We ran r2SCAN+rVV10 on fluorine-terminated rutile GeO2(110) (terminal F: 5.6 nm⁻², bridging F: 5.6 nm⁻²) after O → 2 F substitution at 5.6 sites/nm² (1.07 nm² cell) (remark: a rebuilt layer, which a real surface needn't reach; sensitive to the slab's thickness) and found that its average F–Ge distance for added F with 1 bonded Ge neighbours is 1.683 angstrom.